Relaxed structures from a DFT study of these cases:
- H2 adsorbed on Cu2O(100) with 5.6 bridging OH per nm² (a model of copper's native oxide), carrying the product of O-H* + Ru(dmpd)2 → O-Ru(dmpd)* + Hdmpd
- the reaction Ru(dmpd)* + H2 → RuH* + Hdmpd on Cu2O(100) with 5.6 bridging OH per nm² (a model of copper's native oxide), carrying the product of O-H* + Ru(dmpd)2 → O-Ru(dmpd)* + Hdmpd
- the reaction Ru(dmpd)* + H2 → RuH(dmpd)* + H* (with that H on an atom that held the fragment) on Cu2O(100) with 5.6 bridging OH per nm² (a model of copper's native oxide), carrying the product of O-H* + Ru(dmpd)2 → O-Ru(dmpd)* + Hdmpd

They can include metastable forms and reference structures, such as a clean host or a free molecule. Learned potentials proposed many of the starting structures, and made any amorphous part.

A slab (C7Cu64H28O40Ru), relaxed in r2SCAN+rVV10 with the first 56 atoms held:
140
Lattice="11.9648 0 0 0 11.9648 0 0 0 27.5" pbc="T T F"
H 2.984 0.804 6.008
H 8.967 0.816 6.012
H 5.975 3.802 6.002
H 11.955 3.81 6.005
H 2.991 6.791 6.003
H 8.97 6.787 6
H -0.001 9.783 6.015
H 5.982 9.79 6.003
O 5.976 2.989 6.521
O 11.957 2.994 6.521
O 2.989 5.976 6.522
O 8.971 5.975 6.521
O 5.98 8.975 6.521
O 11.962 8.967 6.53
O 2.984 11.954 6.526
O 8.966 11.963 6.525
Cu 1.565 0.014 7.71
Cu 4.402 0.014 7.711
Cu 7.549 0.019 7.712
Cu 10.384 0.017 7.71
Cu 1.411 3.013 7.706
Cu 4.558 3.011 7.706
Cu 7.394 3.013 7.707
Cu 10.54 3.014 7.707
Cu 1.57 6.001 7.706
Cu 4.406 5.999 7.708
Cu 7.552 5.999 7.706
Cu 10.388 6.001 7.708
Cu 1.416 8.988 7.714
Cu 4.563 8.997 7.706
Cu 7.397 8.995 7.708
Cu 10.542 8.988 7.713
O 5.975 0.001 8.656
O 2.984 2.988 8.651
O 8.967 2.99 8.653
O 5.98 5.982 8.652
O 11.962 5.983 8.652
O 2.992 8.972 8.655
O 8.968 8.971 8.656
O 11.957 11.963 8.655
Cu 2.983 1.487 9.714
Cu 5.978 1.505 9.71
Cu 8.969 1.488 9.714
Cu 11.958 1.503 9.708
Cu 2.985 4.491 9.708
Cu 5.98 4.481 9.716
Cu 8.97 4.493 9.71
Cu 11.96 4.482 9.714
Cu 2.989 7.469 9.715
Cu 5.978 7.486 9.708
Cu 8.969 7.469 9.718
Cu 11.961 7.485 9.71
Cu 2.986 10.476 9.71
Cu 5.977 10.464 9.718
Cu 8.969 10.476 9.71
Cu 11.958 10.46 9.715
O 0.05 2.997 10.797
O 5.932 2.989 10.8
O 2.938 5.971 10.791
O 9.012 5.978 10.796
O 0.013 8.973 10.79
O 6.111 8.972 10.772
O 3.016 11.96 10.793
O 8.809 11.96 10.772
Cu 1.467 0.06 11.779
Cu 10.342 0.07 11.759
Cu 10.492 3.021 11.836
Cu 4.458 5.946 11.828
Cu 7.504 5.954 11.848
Cu 4.613 8.948 11.811
Cu 1.582 8.956 11.759
Cu 1.533 2.947 11.903
Cu 4.474 2.902 11.928
Cu 7.444 2.987 11.851
Cu 1.47 6.004 11.908
Cu 10.484 6.018 11.904
Cu 7.565 8.956 11.892
Cu 10.518 8.972 11.906
Cu 7.377 11.958 11.924
Cu 4.432 11.931 11.968
O 11.869 0.175 12.749
O 3.1 8.929 12.811
O 8.972 2.996 12.879
O 5.976 5.941 12.867
O 2.997 2.793 13.032
O 11.955 6.095 13.011
O 9.035 8.944 12.992
O 5.921 11.952 13.048
Cu 0.101 10.513 13.591
Cu 11.94 1.661 13.836
Cu 3.078 7.368 13.796
Cu 6.042 7.497 13.844
Cu 2.875 10.451 13.832
Cu 2.694 1.202 13.941
Cu 9.091 1.447 13.864
Cu 6.059 1.574 13.949
Cu 3.045 4.435 13.864
Cu 6.03 4.395 13.857
Cu 0.028 4.493 13.894
Cu 9.004 4.549 13.859
Cu 9.003 7.361 13.92
Cu 0.285 7.704 13.871
Cu 6.023 10.352 13.935
Cu 9.096 10.545 13.886
O 0.775 9.237 14.695
O 9.214 0.023 15.029
O 3.076 5.925 14.964
O 6.068 3.019 15.094
O 0.017 3.057 15.054
O 8.987 5.931 15.091
O 6.057 8.89 15.06
O 2.439 11.729 15.162
H 10.105 11.936 15.42
H 0.849 3.068 15.544
H 3.897 5.929 15.473
H 6.9 3.048 15.582
H 9.813 5.915 15.592
H 6.887 8.878 15.553
H 3.126 11.773 15.839
Ru 0.606 10.6 16.158
H 10.453 8.871 16.317
H 11.909 1.341 16.784
H 1.748 4.819 16.843
H 0.278 7.398 16.85
C 10.853 9.688 16.921
C 11.739 0.341 17.176
H 10.09 10.374 17.272
H 1.436 4.431 17.399
H 10.706 0.177 17.464
H 2.204 1.389 17.478
C 0.031 9.343 17.709
C 0.506 7.918 17.784
C 0.844 11.758 17.936
H 1.581 7.849 17.954
C 2.069 0.614 18.236
H 2.976 0.004 18.285
C 0.886 10.364 18.254
H 11.958 7.39 18.594
H 1.81 10.008 18.704
H 1.964 1.123 19.199

A slab (C7Cu64H28O40Ru), relaxed in r2SCAN+rVV10 with the first 56 atoms held:
140
Lattice="11.9648 0 0 0 11.9648 0 0 0 27.5" pbc="T T F"
H 2.984 0.804 6.008
H 8.967 0.816 6.012
H 5.975 3.802 6.002
H 11.955 3.81 6.005
H 2.991 6.791 6.003
H 8.97 6.787 6
H -0.001 9.783 6.015
H 5.982 9.79 6.003
O 5.976 2.989 6.521
O 11.957 2.994 6.521
O 2.989 5.976 6.522
O 8.971 5.975 6.521
O 5.98 8.975 6.521
O 11.962 8.967 6.53
O 2.984 11.954 6.526
O 8.966 11.963 6.525
Cu 1.565 0.014 7.71
Cu 4.402 0.014 7.711
Cu 7.549 0.019 7.712
Cu 10.384 0.017 7.71
Cu 1.411 3.013 7.706
Cu 4.558 3.011 7.706
Cu 7.394 3.013 7.707
Cu 10.54 3.014 7.707
Cu 1.57 6.001 7.706
Cu 4.406 5.999 7.708
Cu 7.552 5.999 7.706
Cu 10.388 6.001 7.708
Cu 1.416 8.988 7.714
Cu 4.563 8.997 7.706
Cu 7.397 8.995 7.708
Cu 10.542 8.988 7.713
O 5.975 0.001 8.656
O 2.984 2.988 8.651
O 8.967 2.99 8.653
O 5.98 5.982 8.652
O 11.962 5.983 8.652
O 2.992 8.972 8.655
O 8.968 8.971 8.656
O 11.957 11.963 8.655
Cu 2.983 1.487 9.714
Cu 5.978 1.505 9.71
Cu 8.969 1.488 9.714
Cu 11.958 1.503 9.708
Cu 2.985 4.491 9.708
Cu 5.98 4.481 9.716
Cu 8.97 4.493 9.71
Cu 11.96 4.482 9.714
Cu 2.989 7.469 9.715
Cu 5.978 7.486 9.708
Cu 8.969 7.469 9.718
Cu 11.961 7.485 9.71
Cu 2.986 10.476 9.71
Cu 5.977 10.464 9.718
Cu 8.969 10.476 9.71
Cu 11.958 10.46 9.715
O 0.051 2.997 10.797
O 5.938 2.989 10.799
O 2.936 5.971 10.792
O 9.011 5.978 10.796
O 0.012 8.973 10.79
O 6.111 8.972 10.772
O 3.012 11.959 10.793
O 8.811 11.96 10.772
Cu 1.464 0.066 11.78
Cu 10.344 0.076 11.76
Cu 10.495 3.023 11.84
Cu 4.456 5.945 11.829
Cu 7.504 5.954 11.849
Cu 4.613 8.945 11.81
Cu 1.581 8.954 11.758
Cu 1.537 2.948 11.9
Cu 4.479 2.902 11.926
Cu 7.448 2.988 11.854
Cu 1.465 6.002 11.906
Cu 10.482 6.014 11.906
Cu 7.565 8.956 11.892
Cu 10.517 8.973 11.906
Cu 7.378 11.959 11.922
Cu 4.431 11.928 11.966
O 11.868 0.19 12.753
O 3.099 8.922 12.81
O 8.975 2.998 12.883
O 5.975 5.94 12.868
O 3.003 2.791 13.028
O 11.952 6.089 13.014
O 9.035 8.945 12.992
O 5.922 11.952 13.045
Cu 0.097 10.522 13.585
Cu 11.958 1.674 13.842
Cu 3.068 7.363 13.796
Cu 6.041 7.497 13.843
Cu 2.877 10.446 13.828
Cu 2.707 1.198 13.937
Cu 9.101 1.45 13.869
Cu 6.049 1.574 13.947
Cu 3.036 4.432 13.864
Cu 6.023 4.394 13.858
Cu 0.062 4.492 13.904
Cu 9 4.549 13.864
Cu 9.002 7.362 13.919
Cu 0.28 7.702 13.868
Cu 6.025 10.353 13.933
Cu 9.095 10.546 13.884
O 0.764 9.24 14.687
O 9.224 0.023 15.027
O 3.044 5.921 14.963
O 6.051 3.018 15.094
O 0.087 3.061 15.074
O 8.984 5.934 15.093
O 6.059 8.891 15.058
O 2.447 11.726 15.156
H 10.116 11.93 15.415
H 0.951 3.052 15.506
H 3.848 5.926 15.497
H 6.881 3.045 15.587
H 9.809 5.918 15.594
H 6.889 8.878 15.551
H 3.133 11.764 15.834
Ru 0.606 10.599 16.154
H 10.465 8.859 16.326
H 11.89 1.341 16.761
H 0.307 7.403 16.873
C 10.859 9.683 16.925
C 11.729 0.342 17.16
H 10.092 10.367 17.27
H 10.698 0.17 17.452
H 2.194 1.404 17.455
C 0.039 9.351 17.716
C 0.519 7.929 17.808
C 0.838 11.772 17.924
H 1.592 7.868 17.992
C 2.055 0.639 18.223
H 2.964 0.035 18.288
C 0.888 10.382 18.253
H 11.962 7.405 18.614
H 1.814 10.035 18.706
H 1.938 1.161 19.177
H 11.142 1.859 20.141
H 11.285 1.301 20.608

A slab (Cu64H16O40Ru), relaxed in r2SCAN+rVV10 with the first 56 atoms held:
121
Lattice="11.9648 0 0 0 11.9648 0 0 0 27.5" pbc="T T F"
H 2.984 0.804 6.008
H 8.967 0.816 6.012
H 5.975 3.802 6.002
H 11.955 3.81 6.005
H 2.991 6.791 6.003
H 8.97 6.787 6
H -0.001 9.783 6.015
H 5.982 9.79 6.003
O 5.976 2.989 6.521
O 11.957 2.994 6.521
O 2.989 5.976 6.522
O 8.971 5.975 6.521
O 5.98 8.975 6.521
O 11.962 8.967 6.53
O 2.984 11.954 6.526
O 8.966 11.963 6.525
Cu 1.565 0.014 7.71
Cu 4.402 0.014 7.711
Cu 7.549 0.019 7.712
Cu 10.384 0.017 7.71
Cu 1.411 3.013 7.706
Cu 4.558 3.011 7.706
Cu 7.394 3.013 7.707
Cu 10.54 3.014 7.707
Cu 1.57 6.001 7.706
Cu 4.406 5.999 7.708
Cu 7.552 5.999 7.706
Cu 10.388 6.001 7.708
Cu 1.416 8.988 7.714
Cu 4.563 8.997 7.706
Cu 7.397 8.995 7.708
Cu 10.542 8.988 7.713
O 5.975 0.001 8.656
O 2.984 2.988 8.651
O 8.967 2.99 8.653
O 5.98 5.982 8.652
O 11.962 5.983 8.652
O 2.992 8.972 8.655
O 8.968 8.971 8.656
O 11.957 11.963 8.655
Cu 2.983 1.487 9.714
Cu 5.978 1.505 9.71
Cu 8.969 1.488 9.714
Cu 11.958 1.503 9.708
Cu 2.985 4.491 9.708
Cu 5.98 4.481 9.716
Cu 8.97 4.493 9.71
Cu 11.96 4.482 9.714
Cu 2.989 7.469 9.715
Cu 5.978 7.486 9.708
Cu 8.969 7.469 9.718
Cu 11.961 7.485 9.71
Cu 2.986 10.476 9.71
Cu 5.977 10.464 9.718
Cu 8.969 10.476 9.71
Cu 11.958 10.46 9.715
O 2.905 0.001 10.795
O 0.043 2.984 10.793
O 5.941 2.991 10.797
O 3.058 5.979 10.791
O 8.858 5.979 10.778
O 6.065 8.969 10.775
O 11.916 8.968 10.789
O 9.043 11.962 10.799
Cu 4.432 0.007 11.823
Cu 7.519 0.01 11.83
Cu 7.451 2.965 11.848
Cu 10.496 2.956 11.842
Cu 1.543 5.938 11.823
Cu 10.399 5.891 11.759
Cu 1.484 8.97 11.804
Cu 4.546 9 11.789
Cu 1.517 2.997 11.902
Cu 4.47 3.003 11.906
Cu 4.487 5.982 11.948
Cu 7.419 5.96 11.915
Cu 7.519 8.982 11.889
Cu 10.447 8.977 11.895
Cu 1.448 11.921 11.93
Cu 10.498 11.919 11.94
O 11.93 5.832 12.747
O 5.975 0.009 12.829
O 3.029 8.99 12.79
O 8.976 2.957 12.877
O 2.995 3.073 13.009
O 5.971 5.947 13.039
O 8.977 8.996 12.999
O 11.96 11.842 13.07
Cu 11.719 7.459 13.625
Cu 5.968 1.535 13.849
Cu 3.137 7.408 13.773
Cu 5.981 10.431 13.823
Cu 2.975 10.507 13.829
Cu 8.979 1.414 13.871
Cu 0.045 1.507 13.924
Cu 2.985 1.455 13.886
Cu 0.027 4.386 13.874
Cu 5.985 4.354 13.947
Cu 9.004 4.511 13.852
Cu 9.041 7.389 13.886
Cu 5.955 7.56 13.911
Cu 8.952 10.578 13.928
Cu 3.024 4.658 13.954
Cu 0.186 10.221 13.952
O 0.251 8.691 14.935
O 9.019 5.934 15.025
O 5.925 9.029 15.023
O 2.904 11.943 14.991
O 8.911 0.037 15.101
O 5.931 2.906 15.088
O 11.943 2.971 15.057
O 3.011 6.071 15.203
H 9.837 5.922 15.541
H 9.709 0.042 15.644
H 6.725 2.878 15.636
Ru 1.413 7.372 15.56
H 6.704 9.039 15.593
H 3.641 11.914 15.612
H 0.736 2.989 15.653
H 3.794 6.211 15.752
H 2.33 7.962 16.706

A slab (Cu64H16O40Ru, net moment 2 μB), relaxed in r2SCAN+rVV10 with the first 56 atoms held:
121
Lattice="11.9648 0 0 0 11.9648 0 0 0 27.5" pbc="T T F"
H 2.984 0.804 6.008
H 8.967 0.816 6.012
H 5.975 3.802 6.002
H 11.955 3.81 6.005
H 2.991 6.791 6.003
H 8.97 6.787 6
H -0.001 9.783 6.015
H 5.982 9.79 6.003
O 5.976 2.989 6.521
O 11.957 2.994 6.521
O 2.989 5.976 6.522
O 8.971 5.975 6.521
O 5.98 8.975 6.521
O 11.962 8.967 6.53
O 2.984 11.954 6.526
O 8.966 11.963 6.525
Cu 1.565 0.014 7.71
Cu 4.402 0.014 7.711
Cu 7.549 0.019 7.712
Cu 10.384 0.017 7.71
Cu 1.411 3.013 7.706
Cu 4.558 3.011 7.706
Cu 7.394 3.013 7.707
Cu 10.54 3.014 7.707
Cu 1.57 6.001 7.706
Cu 4.406 5.999 7.708
Cu 7.552 5.999 7.706
Cu 10.388 6.001 7.708
Cu 1.416 8.988 7.714
Cu 4.563 8.997 7.706
Cu 7.397 8.995 7.708
Cu 10.542 8.988 7.713
O 5.975 0.001 8.656
O 2.984 2.988 8.651
O 8.967 2.99 8.653
O 5.98 5.982 8.652
O 11.962 5.983 8.652
O 2.992 8.972 8.655
O 8.968 8.971 8.656
O 11.957 11.963 8.655
Cu 2.983 1.487 9.714
Cu 5.978 1.505 9.71
Cu 8.969 1.488 9.714
Cu 11.958 1.503 9.708
Cu 2.985 4.491 9.708
Cu 5.98 4.481 9.716
Cu 8.97 4.493 9.71
Cu 11.96 4.482 9.714
Cu 2.989 7.469 9.715
Cu 5.978 7.486 9.708
Cu 8.969 7.469 9.718
Cu 11.961 7.485 9.71
Cu 2.986 10.476 9.71
Cu 5.977 10.464 9.718
Cu 8.969 10.476 9.71
Cu 11.958 10.46 9.715
O 2.917 0.003 10.793
O 0.055 2.986 10.792
O 5.93 2.991 10.798
O 3.031 5.979 10.792
O 8.88 5.978 10.78
O 6.073 8.969 10.77
O 11.904 8.966 10.791
O 9.037 11.963 10.8
Cu 4.437 0.019 11.832
Cu 7.516 0.017 11.838
Cu 7.447 2.962 11.841
Cu 10.502 2.957 11.832
Cu 10.409 5.908 11.782
Cu 1.477 8.993 11.799
Cu 4.549 9.031 11.772
Cu 1.527 3.024 11.903
Cu 4.462 3.025 11.916
Cu 1.532 5.976 11.856
Cu 4.484 5.977 11.918
Cu 7.424 5.958 11.894
Cu 7.52 8.986 11.89
Cu 10.434 8.98 11.895
Cu 1.458 11.908 11.923
Cu 10.499 11.911 11.931
O 5.976 0.024 12.844
O 11.923 5.892 12.8
O 3.034 9.044 12.765
O 8.978 2.954 12.862
O 2.991 3.13 13.026
O 5.967 5.944 13.008
O 8.968 9 13.008
O 0.002 11.818 13.052
Cu 3.216 7.419 13.691
Cu 11.638 7.5 13.703
Cu 11.951 4.382 13.837
Cu 8.953 4.506 13.84
Cu 5.983 10.438 13.826
Cu 2.97 10.542 13.833
Cu 8.994 1.418 13.869
Cu 0.024 1.487 13.896
Cu 2.976 1.5 13.886
Cu 5.963 1.554 13.856
Cu 5.989 4.361 13.935
Cu 8.972 7.389 13.888
Cu 5.962 7.559 13.883
Cu 8.974 10.585 13.937
Cu 3.004 4.723 13.968
Cu 0.012 10.21 13.986
O 2.888 0.021 14.988
O 11.929 2.964 15.015
O 8.899 5.928 15.017
O 5.942 9.02 15.011
O 8.934 0.049 15.108
O 5.932 2.927 15.095
O 11.896 8.742 15.067
O 3.01 6.153 15.209
Ru 1.447 7.614 15.464
H 9.738 0.049 15.642
H 6.733 2.899 15.632
H 0.741 2.978 15.587
H 9.675 5.92 15.591
H 6.732 9.028 15.565
H 3.625 11.961 15.61
H 3.76 6.174 15.815
H 2.495 8.716 15.945

A slab (Cu64H16O40Ru, net moment 2 μB), relaxed in r2SCAN+rVV10 with the first 56 atoms held:
121
Lattice="11.9648 0 0 0 11.9648 0 0 0 27.5" pbc="T T F"
H 2.984 0.804 6.008
H 8.967 0.816 6.012
H 5.975 3.802 6.002
H 11.955 3.81 6.005
H 2.991 6.791 6.003
H 8.97 6.787 6
H -0.001 9.783 6.015
H 5.982 9.79 6.003
O 5.976 2.989 6.521
O 11.957 2.994 6.521
O 2.989 5.976 6.522
O 8.971 5.975 6.521
O 5.98 8.975 6.521
O 11.962 8.967 6.53
O 2.984 11.954 6.526
O 8.966 11.963 6.525
Cu 1.565 0.014 7.71
Cu 4.402 0.014 7.711
Cu 7.549 0.019 7.712
Cu 10.384 0.017 7.71
Cu 1.411 3.013 7.706
Cu 4.558 3.011 7.706
Cu 7.394 3.013 7.707
Cu 10.54 3.014 7.707
Cu 1.57 6.001 7.706
Cu 4.406 5.999 7.708
Cu 7.552 5.999 7.706
Cu 10.388 6.001 7.708
Cu 1.416 8.988 7.714
Cu 4.563 8.997 7.706
Cu 7.397 8.995 7.708
Cu 10.542 8.988 7.713
O 5.975 0.001 8.656
O 2.984 2.988 8.651
O 8.967 2.99 8.653
O 5.98 5.982 8.652
O 11.962 5.983 8.652
O 2.992 8.972 8.655
O 8.968 8.971 8.656
O 11.957 11.963 8.655
Cu 2.983 1.487 9.714
Cu 5.978 1.505 9.71
Cu 8.969 1.488 9.714
Cu 11.958 1.503 9.708
Cu 2.985 4.491 9.708
Cu 5.98 4.481 9.716
Cu 8.97 4.493 9.71
Cu 11.96 4.482 9.714
Cu 2.989 7.469 9.715
Cu 5.978 7.486 9.708
Cu 8.969 7.469 9.718
Cu 11.961 7.485 9.71
Cu 2.986 10.476 9.71
Cu 5.977 10.464 9.718
Cu 8.969 10.476 9.71
Cu 11.958 10.46 9.715
O 8.693 5.98 10.746
O 2.845 0.006 10.797
O 0.118 2.984 10.793
O 5.916 2.991 10.8
O 3.078 5.981 10.776
O 6.058 8.967 10.779
O 11.956 8.966 10.792
O 9.129 11.96 10.804
Cu 10.257 5.937 11.667
Cu 7.567 0.026 11.782
Cu 4.41 0.06 11.771
Cu 10.542 2.941 11.794
Cu 7.453 2.952 11.816
Cu 1.521 5.995 11.767
Cu 1.543 9.026 11.791
Cu 4.541 9.056 11.798
Cu 1.595 3.084 11.911
Cu 4.465 3.08 11.946
Cu 7.308 5.946 11.943
Cu 7.528 9 11.876
Cu 10.491 8.982 11.906
Cu 4.455 5.932 11.992
Cu 1.418 11.893 11.985
Cu 10.557 11.871 12.003
O 11.818 5.93 12.573
O 5.988 0.065 12.727
O 9.009 2.938 12.806
O 3.054 9.138 12.834
O 8.995 9.024 12.979
O 3.021 3.282 13.073
O 5.905 5.903 13.123
O 0.017 11.724 13.199
Cu 3.117 7.357 13.545
Cu 11.851 7.497 13.583
Cu 11.911 4.476 13.698
Cu 5.971 10.501 13.746
Cu 8.993 1.412 13.828
Cu 6.04 1.542 13.817
Cu 8.997 4.502 13.772
Cu 9.059 7.413 13.849
Cu 3.077 10.687 13.816
Cu 0.101 1.47 13.911
Cu 3.029 1.636 13.888
Cu 2.588 4.993 13.9
Cu 5.85 7.555 13.912
Cu 8.913 10.606 13.905
Cu 6.09 4.299 13.992
Cu 0.385 10.056 14.005
O 0.023 3.057 14.879
O 9 5.932 14.947
O 5.87 9.092 14.935
O 3.032 0.15 14.988
O 0.589 8.496 14.982
O 8.893 0.061 15.089
O 6.095 2.846 15.128
Ru 1.583 6.875 15.36
H 0.789 3.201 15.453
H 9.782 5.889 15.512
H 3.043 7.546 15.456
H 6.63 9.091 15.529
H 9.703 0.052 15.614
H 3.809 0.151 15.559
H 6.93 2.785 15.607
O 2.178 5.082 15.97
H 2.979 5.089 16.509
